| formula | system | functional | remark | gas-phase electronic component of the free-energy barrier at 25 °C [kJ/mol] | continuum solvation contribution to the Gibbs energy of activation at 25 °C [kJ/mol] | zero-point energy contribution to the Gibbs free energy of activation at 25 °C [kJ/mol] | thermal contribution to the activation enthalpy (excluding zero-point energy) at 25 °C [kJ/mol] | −TΔS‡ at 25 °C [kJ/mol] |
|---|---|---|---|---|---|---|---|---|
| the aqueous cleavage of the Si-Si bond of Si(SiH3)(OH)2-SiH3 (a cluster model of silicon) by HF | 4 further explicit waters, etchant at 1 mol/L, associative path | ωB97M-V/SMD//B3LYP-D4 | this method missed its lab check | 33.1 | -29.1 | 8.8 | -1.7 | 57.2 |
| Si–Si bond breaking in SiF3–SiH2CH3 by OH⁻ in aqueous medium, a molecular model of carbon-doped silicon | with 3 extra explicit water molecules and 1 M etchant, via an associative route | ωB97M-V/SMD//B3LYP-D4 | this method missed its lab check | 79.1 | 29.6 | -9.2 | -0.8 | -2.3 |
| aqueous oxidation of the Ge-Ge bond of Ge(OGeH3)2(GeH3)-GeH3 (a cluster model of germanium under its native oxide) by H2O2 | stepwise oxidation mechanism, 3 additional explicit waters, etchant concentration 1 mol/L | ωB97M-V/SMD//B3LYP-D4 | this method missed its lab check; ωB97M-V's barriers for Ge and SiGe are far above those from measured etch rates | 1.8 | 64.8 | 2.9 | -3.4 | 64.8 |
| Si(CH2CH2CF3)(CH3)2-OSiH3 cluster (model of a silylated oxide or low-k film) undergoing Si-O bond scission by water in aqueous solution | 3 additional explicit water molecules, pure water, associative mechanism | ωB97M-V/SMD//B3LYP-D4 | this method missed its lab check | 94.7 | -8.7 | 8.7 | -2.3 | 53.6 |
| cleavage of the Si-C bond of SiF3-C6H5 by water in aqueous solution, with SiF3-C6H5 as a cluster model of a low-k film as made or after a plasma | 3 additional explicit water molecules, pure water, associative mechanism | ωB97M-V/SMD//B3LYP-D4 | this method missed its lab check | 134.7 | -50.2 | -7.6 | 0.1 | 44.3 |
| H3PO4-induced Si–C bond scission in Si(OSiH3)(OH)2–CH3 (low-k OSG cluster model) in water | explicit solvation by 3 extra waters, 1 molar etchant, direct channel, not via an adduct | ωB97M-V/SMD//B3LYP-D4 | this method missed its lab check; a lower path may exist | 41.8 | 75.8 | 2.2 | -4.2 | 64.7 |
| reaction in water in which the ClO⁻ anion oxidizes the Ge–H bond of GeH3-H | +3 explicit H2O, 1 M etchant, 1-step oxidation | ωB97M-V/SMD//B3LYP-D4 | this method missed its lab check; B3LYP-D4 and ωB97M-V disagree, so the saddle may be misplaced; only the oxidant's O transfer was searched, and its Cl transfer may be much faster; ωB97M-V's barriers for Ge and SiGe are far above those from measured etch rates | 67.2 | 20.5 | 1.8 | -1.8 | 47.2 |
| acid hydrolysis of the Si-O bond in the SiH(CH3)2-OSiH3 cluster model of a silylated oxide or low-k film by H3O⁺ in aqueous solution | with 3 extra explicit water molecules and 1 M etchant, via an associative route | ωB97M-V/SMD//B3LYP-D4 | this method missed its lab check; probably too high, as the hydronium must stay beside the bond | -24.2 | 39.0 | 13.8 | -1.5 | 57.0 |
| aqueous Si(OH)3-CH2Si(OH)3 + HF reaction (Si-C cleavage, SiC or SiCO cluster model) | with 3 extra explicit water molecules and 1 M etchant, via an associative route | ωB97M-V/SMD//B3LYP-D4 | this method missed its lab check | 68.7 | 12.1 | 9.2 | -3.9 | 61.6 |
| cleavage of the Si–O bond in the Sn silicate model cluster SiF3-OSn(OH)3 by aqueous HF2⁻ | with 3 extra explicit water molecules and 1 M etchant, via an associative route | ωB97M-V/SMD//B3LYP-D4 | this method missed its lab check; another path, with a much lower barrier, may be taken instead; the metal has fewer neighbors than in many solids, so may react far more easily than its film; the metal may hold too few waters; forms with a further bridge, which can be much lower, were left out | -29.8 | 63.4 | -2.8 | 0.6 | -3.1 |
| Ge–Ge bond breaking in Ge(OH)3–GeH3 by F⁻ accompanied by NH4⁺ in aqueous medium, a molecular model of germanium | 3 extra explicit H2O, [preassociated etchant] = 1 M, associative mechanism | ωB97M-V/SMD//B3LYP-D4 | this method missed its lab check; ωB97M-V's barriers for Ge and SiGe are far above those from measured etch rates | 25.5 | 51.4 | -3.0 | -3.9 | 63.6 |
| Si-Si bond cleavage in SiH(OH)2-SiH3 (a cluster model of silicon) by NH2O⁻ in aqueous solution | with 3 extra explicit water molecules and 1 M etchant, via an associative route | ωB97M-V/SMD//B3LYP-D4 | this method missed its lab check | 39.2 | -11.1 | -1.7 | -2.9 | 8.5 |
| aqueous oxidation of the Si-Si bond of Si(OH)-Si at a corner of a ten-atom cage cut from silicon and capped with H, as on a (111) face (a cluster model of silicon) by peracetic acid with HF | nonconcerted oxidation, 3 additional explicit H₂O, 1 M preformed etchant complex | ωB97M-V/SMD//B3LYP-D4 | this method missed its lab check | 14.6 | 13.2 | 0.4 | -1.5 | 61.4 |
| breaking of the Hf-O bond in a cluster model of HfO2, HfF3-OHf(OH)3, on reaction with OH⁻ in the aqueous phase | 3 additional explicit water molecules, 1 M etchant, hydrolysis | ωB97M-V/SMD//B3LYP-D4 | this method missed its lab check; the metal has fewer neighbors than in many solids, so may react far more easily than its film; the metal may hold too few waters; ωB97M-V's barriers on metals are below measured ones; forms with a further bridge, which can be much lower, were left out | 58.8 | 8.7 | -0.2 | -0.2 | -0.5 |
| the aqueous cleavage of the Si-N bond of Si(NH2)3-NH2 (a cluster model of silicon nitride) by H3PO4 | no further explicit waters, etchant at 1 mol/L, associative path | ωB97M-V/SMD//B3LYP-D4 | this method missed its lab check; ωB97M-V's Si-N barriers are far below those from measured etch rates | -5.0 | 63.8 | -17.8 | 6.0 | -13.8 |
| aqueous cleavage of the Ge-O bond of Ge(GeH3)2(OH)-OGeH3 (a cluster model of germanium's native oxide) by HF with H3O⁺ | direct mechanism with no adduct intermediate, 3 additional explicit waters, preformed etchant complex at 1 mol/L | ωB97M-V/SMD//B3LYP-D4 | this method missed its lab check; a lower path may exist | 45.4 | -17.5 | -11.6 | 1.1 | -2.0 |
| aqueous-phase scission of the Si-C linkage by F⁻ in the Si(OH)3-CH3 cluster representing a low-κ organosilicate dielectric | associative path, 1 extra explicit water, 1 M etchant | ωB97M-V/SMD//B3LYP-D4 | this method missed its lab check; B3LYP-D4 and ωB97M-V disagree, so the saddle may be misplaced; with so few waters the barrier may be far off | 100.2 | 37.0 | -6.1 | -1.9 | 5.6 |
| solution-phase oxidation by HO2⁻ of the Ge–Si linkage in GeH(OH)2–SiH3 (a cluster mimicking SiGe, with water as solvent) | stepwise oxidation mechanism, 3 additional explicit waters, etchant concentration 1 mol/L | ωB97M-V/SMD//B3LYP-D4 | this method missed its lab check; ωB97M-V's barriers for Ge and SiGe are far above those from measured etch rates | 51.9 | -10.1 | -0.6 | -1.9 | 6.3 |
| F⁻-induced Zr–O bond scission in the ZrO2 model cluster Zr(OH)3-OZr(OH)3 in water | 2 additional explicit water molecules, 1 M etchant, pathway in which the metal first binds the incoming group | ωB97M-V/SMD//B3LYP-D4 | this method missed its lab check; the metal has fewer neighbors than in many solids, so may react far more easily than its film; the metal may hold too few waters; ωB97M-V's barriers on metals are below measured ones; forms with a further bridge, which can be much lower, were left out | 52.2 | -5.3 | 2.4 | -4.5 | 8.9 |
| aqueous oxidation of the Si-C bond of Si(OH)2F-CH3 (a cluster model of a low-k organosilicate) by HO2⁻ | stepwise oxidation mechanism, 3 additional explicit waters, etchant concentration 1 mol/L | ωB97M-V/SMD//B3LYP-D4 | this method missed its lab check; probably too high, as this functional overestimates saddles with a long O-O bond | 141.8 | -19.0 | -2.3 | -3.1 | 10.1 |
| acid-assisted Si–F hydrolysis of Si(OH)3-F in water (acid: H3O⁺) | associative path, 1 extra explicit water, 1 M etchant | ωB97M-V/SMD//B3LYP-D4 | this method missed its lab check; with so few waters the barrier may be far off | -25.6 | 83.4 | 9.4 | -0.8 | 44.4 |
| the aqueous cleavage of the Ti-N bond of Ti(OOH)(OH)2-NHTi(OH)3 (a cluster model of titanium nitride in peroxide) by F⁻ | 3 further explicit waters, etchant at 1 mol/L, a path on which the metal first binds the new group | ωB97M-V/SMD//B3LYP-D4 | this method missed its lab check; the metal has fewer neighbors than in many solids, so may react far more easily than its film; the metal may hold too few waters; ωB97M-V's barriers on metals are below measured ones; forms with a further bridge, which can be much lower, were left out | 0.4 | 36.0 | -13.3 | 0.6 | -2.7 |
| scission of the silicon–oxygen bond in SiF3-OGe(OH)3 (a molecular model for the oxide of SiGe) by H3PO4 in water | with 3 extra explicit water molecules and 1 M etchant, via an associative route | ωB97M-V/SMD//B3LYP-D4 | this method missed its lab check | 21.4 | 11.6 | 3.6 | -3.8 | 6.8 |
| Si-C bond-breaking step in the wet etch of Si(OSiH3)(OH)2-CH3 (low-k organosilicate glass cluster model) by aqueous F⁻ with NH4⁺ | 3 extra explicit H2O, [preassociated etchant] = 1 M, associative mechanism | ωB97M-V/SMD//B3LYP-D4 | this method missed its lab check | 71.9 | 33.8 | 2.2 | -2.1 | 58.6 |